CH₃CCH₃(ads) → CH₃CCH₂(ads) + H(ads) on Si-terminated C54-phase TiSi₂(111) by rev-vdW-DF2 -> C–H distance in the transition state, breaking bond 1.72 Å, ν‡ (magnitude of the imaginary frequency, fixed slab) 659 cm⁻¹, Bader charge on the adsorbate in the transition state (net) -1.23 e, zero-point energy correction to the forward activation energy -0.13 eV
amorphous SiO₂ with an OH coverage of 4.1 nm⁻², etch step (*O)SiF3 + HF(g) + HF(g) → *OH + HF(g) + SiF4(g) (HF breaking the last Si-O back bond, with a second HF as the proton's relay; once the site has reacted with 2 HF), initial first coordination shell of one Si: F at 1.56, 1.57, 1.57 Å and O at 1.60 Å, in-plane cell area 1.45 nm² by RPBE//r²SCAN+rVV10 (remark: r2SCAN+rVV10 missed its lab check on barriers; a better way to the gas may need less; a higher saddle may lie on the way; one patch of a glass that a learned potential made; one site of one small amorphous model; the surface is metastable, as it has a lower form) -> overall energy barrier, desorption included (largest energy rise from any state to any later state) 1.06 eV
the gas-phase dissociative ionization e⁻ + Ru(Me-amd)(CO)2 → Ru(Me-amd)(CO) + CO⁺ + 2 e⁻, Me-amd: N,N'-dimethylacetamidinato by ωB97M-V//ωB97X-D3(BJ) (remark: not checked against measurements) -> 0 K thermochemical threshold energy 16.32 eV
amorphous InGaZnO_x (In/Ga/Zn molar ratio 3/1/2), In atom (with a share of the trapped electrons; neighbours O at 2.10, 2.12, 2.13 and 2.42 Å; nearest metal In at 2.67 Å; 2.7 Å from the defect) at interstitial H (charge -1; as a hydroxyl; nearest metals Zn at 2.5 Å, Ga at 2.6 Å, Zn at 2.6 Å, Zn at 2.6 Å and In at 2.7 Å) by r²SCAN (remark: such values missed their lab check, which had only other elements; a learned potential made the glass; it may ionize in a larger cell; metals trap two of the electrons, and in HSE06 such forms are almost never as stable as charge +1; includes a lasting rearrangement of the glass) -> ¹¹⁵In NMR quadrupolar coupling parameter C_Q 288 MHz, asymmetry parameter of the nuclear quadrupole interaction 0.74
adsorbed SiCl₃I on Si-terminated NiSi₂(111) by rev-vdW-DF2 -> longest Cl-Si bond length in the adsorbate 2.05 Å, Si–I bond length in the adsorbate 2.44 Å
Ta (Im-3m), substitutional gold impurity (Au_Ta) by PBEsol + defect scattering theory -> specific residual resistivity (dilute limit) 3.66 μΩ cm per at.%
an isolated pair of neutral Si and Ar atoms, lowest electronic state found, relative to the separate atoms by scalar-relativistic MP2 (remark: not checked against measurements) -> interatomic potential energy U(r) at r = 1.6 Å 6.925 eV, interatomic potential energy U(r) at r = 1.8 Å 3.238 eV, interatomic potential energy U(r) at r = 2 Å 1.558 eV, interatomic potential energy U(r) at r = 2.2 Å 0.746 eV, interatomic potential energy U(r) at r = 2.4 Å 0.336 eV, interatomic potential energy U(r) at r = 2.6 Å 0.126 eV
SiGe (F-43m) with N on 1.56% of the Si sites (3.7×10²⁰ cm⁻³), ordered alloy, periodic array of neutral dopants, at the undoped r2SCAN lattice, no spin-orbit coupling by LAK on r²SCAN geometries (remark: not checked against measurements; one dopant per cell can't show mixed charge states) -> free carriers per dopant in the host bands 0.00
arsenic-doped 2H-MoS₂ (P63/mmc) at a doping concentration of 2.3×10²¹ cm⁻³ (6.25% of S sites), layered bulk crystal, periodic neutral dopants, pristine r2SCAN+rVV10 cell, no SOC by r²SCAN on r²SCAN+rVV10 geometries (remark: the same calculation in HSE06 missed its lab check) -> calculated dopant-induced band-gap change ΔE_g between host-derived band edges -0.181 eV
disordered RuO2 layer on Ru(0001), with 3.8 OH per nm² (a model of ruthenium's native oxide), reaction O-[C3H9Si]* + Ru(EtCp)2 → O-Ru(EtCp)* + [C3H9Si]EtCp (Ru(EtCp)2 = bis(ethylcyclopentadienyl)ruthenium) at a full inhibitor layer of (dimethylamino)trimethylsilane (bound by SiMe3(NMe2) + H* → SiC3H9* + C2H7N; 2.5 per nm²), less one molecule per cell,, 1.57 nm² cell, gas at 10 Pa by transition-state theory on optB88-vdW//r²SCAN+rVV10 (remark: not checked against measurements; a structure isn't fully relaxed; from a constrained structure, not a true saddle; its electronic state is in doubt; one patch of a glass that a learned potential made; other bonds change too; with estimated vibrations) -> log10[k(250 °C)/s⁻¹] for the adsorbed precursor state reacting -21.6
bare, unpassivated (-111) surface of the monoclinic polymorph of HfO₂, surface O atom (bonded to 3 Hf, and to Zr of the adsorbate; 0.4 Å below the adsorbate-free surface's top heavy atom) beside intact adsorbed ZrCl4, surface coverage 0.76 nm⁻² by HSE06 ΔSCF on r²SCAN+rVV10 geometries (remark: its lab check passed, but had no case like this; partly dissociated, with a bond stretched by over 18%) -> O 1s XPS binding energy referred to the vacuum level of the surface before adsorption and calibrated to a single measured peak 535.70 eV, XPS chemical shift of O 1s from the substrate component 0.22 eV
TiN(111) with θ(O) = 1 at the next N sites and θ(H) = 1/3 on top of the O, acetylacetone (enol) adsorbed, cell footprint 0.93 nm² by transition-state theory on rev-vdW-DF2//r²SCAN+rVV10 (remark: not checked against measurements) -> Arrhenius E_a for molecular desorption at 250 °C 0.86 eV, common logarithm of k_des in s⁻¹ for the molecularly adsorbed species leaving intact at 150 °C 7.8, common logarithm of k_des in s⁻¹ for the molecularly adsorbed species leaving intact at 250 °C 9.8, common logarithm of k_des in s⁻¹ for the molecularly adsorbed species leaving intact at 350 °C 11.1, common logarithm of k_des in s⁻¹ for the molecularly adsorbed species leaving intact at 450 °C 12.1
the first transition state in the aqueous oxidation of the Si-Si bond of SiF-Si across the dimer of a nine-atom cage cut from Si(100) and capped with H (a cluster model of silicon) by H2O2, 3 further explicit waters, etchant at 1 mol/L, multistep oxidation; at this point: Si-O forms and H transfer by ωB97M-V/SMD//B3LYP-D4 -> Wiberg bond order between the central Si and the leaving Si 0.90, IAO atomic charge at the Si centre 0.71 e, leaving Si atom charge (IAO) -0.01 e, bond order (Wiberg) of the nascent Si–O bond 0.32
the reaction (CH3)2NNH2* → N(CH3)2* + NH2* on N-terminated ε-TaN(10-11) by harmonic transition-state theory on RPBE//rev-vdW-DF2 -> log10(k_f/s⁻¹) at 200 °C 10.6, log10(k_f/s⁻¹) at 300 °C 11.1, log10(k_f/s⁻¹) at 400 °C 11.5, common logarithm of the rate constant of the back reaction in s⁻¹ per site, at 300 °C and unit coverages -19.6, log10 of the reactive uptake coefficient per gas-surface collision at T = 300 °C -0.2
amorphous In-Ga-Zn oxide (In:Ga:Zn = 1:1:4), O atom (neighbours Ga at 1.82 Å (which has 4 O), Zn at 1.88 Å (4 O), In at 2.21 Å (6 O)), defect-free, quenched sample 2, 1 eV broadening, energy scale calibrated to ZnO's measured peak by r²SCAN with a full core hole (remark: such values missed their lab check; a learned potential made the glass) -> rising-edge energy at 0.25 Mb in the O K-edge absorption spectrum 532.27 eV, center of mass of the O K-edge XAS spectrum between 528 and 548 eV 538.32 eV, O K-edge XAS peak position (1st of 2 peaks) 534.5 eV, position of the 2nd of 2 oxygen K-edge absorption peaks 544.1 eV
gas-phase dissociative ionization e⁻ + SnH2(vinyl) → SnH2 + C2H3⁺ + 2 e⁻ by r²SCAN-D4//ωB97X-D3(BJ) (remark: not checked against measurements) -> 0 K thermochemical threshold energy 10.80 eV